Computed values

Experimentally, unstrained Ga2Se3 (β, Cc) has a band gap of 1.98 eV (300 K, electrical).
Task: estimate the r²SCAN result for Ga2Se3 [No. 9] (using the Ga2S3 cell parameters).
Answer: calculated band-gap energy 1.6 eV

Task: estimate the optB86b-vdW result for Cd2BeO3 [No. 44].
Answer: CBM effective mass 0.15 m_e

Task: estimate the SOGGA11 result for GaIn2N3 [No. 6].
Answer: arithmetic mean of the Voigt and Reuss shear moduli 56.03 GPa, VRH Young's modulus 149.1 GPa, Hill-averaged Poisson ratio 0.331, empirical-model Hv 8.461 GPa, longitudinal sound speed in the polycrystalline material 5.764 km/s and polycrystalline transverse sound velocity 2.899 km/s

Task: estimate the MACE-MPA-0 (machine-learned potential) result for InGeTe [R-3m] (remark: doubtful: it includes the strain energy of another functional's geometry).
Answer: formation energy per atom -0.2 eV/atom

Q: What does HSE06 give for ordered RuGe0.5Sn0.5 [No. 123]?
A: The compression modulus is 221 GPa.

Task: estimate the PET-MAD-S 1.6+D3(BJ) (machine-learned potential) result for ordered Cd0.5Zn0.5SiP2 [No. 82].
Answer: min. optical phonon freq. at Γ (imag. as negative) 82.21 cm-1, κ_l,avg (300 K) 13.32 W/m·K, κ_ph(300 K) perpendicular to the c axis 13.95 W/m·K, lattice thermal conductivity in the c direction at 300 K 12.05 W/m·K and isotropic average of the lattice thermal conductivity tensor at 300 K in the absence of isotopic disorder 13.86 W/m·K

Q: What does GGA-PBEsol give for BaSe2S [No. 113]?
A: The volume is 26 Å3/atom.

Task: estimate the HSE06 result for CoZrF6 [R-3].
Answer: maximum spin magnetic moment on a single atom 2.758 μB

Task: estimate the r²SCAN result for AlNi5As [No. 123].
Answer: ρ 7.919 g cm⁻³, average nearest-neighbor distance ⟨d_NN⟩ 2.369 angstrom, a-axis lattice constant 3.616 angstrom, c lattice constant 6.342 angstrom and mean distance between the aluminum site and the 12 closest atoms 2.514 angstrom

Q: What does r²SCAN give for ordered CaHf0.5Zr0.5Sb0.5P1.5 [No. 6] ((001) biaxial strain, ε = -1%)?
A: The electronic density of states near the Fermi level (within about 0.2 eV) is 0.146 states/eV per atom, the strain energy is 2.022 meV atom⁻¹ and the mean biaxial stress (tension positive) is -1.438 GPa.

Task: estimate the PET-OMat-S (machine-learned potential) result for Pt5YTe [No. 123].
Answer: min. optical phonon freq. at Γ (imag. as negative) 73.67 cm-1

Experiment gives MoTe2 (2H) a band gap of 1.0 eV (approximate value).
Task: estimate the HSE06 result for 3R-MoTe2.
Answer: calculated band-gap energy 1.3 eV